## vanadium trichloride (VCl₃) in P1̄, no. 2
r2SCAN+U+rVV10 results
formation enthalpy: -1.50 eV atom⁻¹
experiment: VCl3 (R-3): formation enthalpy = -137 kcal/mol (298 K)

## AlWO₄ in C2/m, no. 12
DD-r2SCANH with spin-orbit coupling results
smallest vertical gap relative to the band gap Eg, both from DD-r2SCANH: 0.04 eV

## Ra2SrWO6 in I4/m
r2SCAN meta-GGA results
atomic volume: 16.4 A^3/atom

## vacancy-ordered double perovskite cesium hexachlorotellurate(IV)
an optimally tuned hybrid (PBE-based, with a spin-orbit correction) results
calculated Eg^dir − Eg (optimally tuned hybrid): 0.24 eV